Calculated properties

crystal  case  method  remark  result
silanol-terminated SiO2 (α-cristobalite, (101) face) with 4.9 single ≡Si–OH sites per nm²  N atom (in C7H12HfNO; bonded to 2 C and Hf) of the adsorbed product of the step O-Hf(C5H5)(NMe2)2* + H2O → O-Hf(C5H5)(NMe2)(OH)* + HNMe2 (earlier: HfCp(NMe2)3 binds at O-H and loses NMe2 as HNMe2), coverage 0.61 per nm²  PBEsol ΔSCF on r2SCAN+rVV10 geometries  its lab check passed, but had no case like this; the product may have lower forms  N 1s XPS binding energy referred to the vacuum level of the surface before adsorption and calibrated to a single measured peak 403.65 eV
Si3N4 (amorphous, 4.3 NH2 + 4.3 NH per nm²)  surface N atom (bonded to 3 Si, and to Hf of the adsorbate; 1.5 Å below the adsorbate-free surface's top heavy atom) beside intact adsorbed Hf(OMe)4, coverage 0.86 per nm²  PBEsol ΔSCF on r2SCAN+rVV10 geometries  its lab check passed, but had no case like this; one small patch, and a learned potential made the glass; the surface is metastable, as it has a lower form  N 1s XPS binding energy referred to the vacuum level of the surface before adsorption and calibrated to a single measured peak 401.78 eV; N 1s relative binding energy (substrate line set to zero) 0.61 eV
Ru(0001)-(2×2) with 0.25 ML of O in hcp sites  N atom (bonded to N, and to Ru of the surface) of intact adsorbed N2, coverage 0.99 per nm²  PBEsol ΔSCF on r2SCAN+rVV10 geometries  -  nitrogen 1s electron binding energy below the Fermi level after calibration against a single experimental peak 400.26 eV
clean TiN(100) surface  surface N atom (bonded to 5 Ti, and to Mo of the adsorbate; 0.1 Å above the adsorbate-free surface's top heavy atom) beside intact adsorbed MoCl5, coverage 0.86 per nm²  r2SCAN ΔSCF on r2SCAN+rVV10 geometries  its lab check passed, but had no case like this; may be in another magnetic state; may include a change of magnetic state  nitrogen 1s electron binding energy below the Fermi level after calibration against a single experimental peak 396.90 eV; N 1s relative binding energy (substrate line set to zero) -0.32 eV; N 1s final-state shift vs. the substrate line -0.69 eV
amorphous Al2O3 surface with OH at an areal density of 7.2 nm⁻²  N atom (in C12H33HfN4; bonded to H, 2 C and Hf; donating an H bond to O) of reacted Hf(NEtMe)4 (turned into C12H33HfN4 (with H from the slab, on O)), coverage 0.45 per nm²  r2SCAN ΔSCF on r2SCAN+rVV10 geometries  its lab check passed, but had no case like this; one small patch, and a learned potential made the glass; the surface is metastable, as it has a lower form; other products may be lower  N 1s XPS binding energy referred to the vacuum level of the surface before adsorption and calibrated to a single measured peak 404.72 eV
amorphous HfO2 with 6.7 OH per nm²  N atom (bonded to H and 2 C, and to Hf of the surface) of intact adsorbed HNMe2, coverage 0.84 per nm²  r2SCAN ΔSCF on r2SCAN+rVV10 geometries  its lab check passed, but had no case like this; one small patch, and a learned potential made the glass  N 1s XPS binding energy referred to the vacuum level of the surface before adsorption and calibrated to a single measured peak 404.76 eV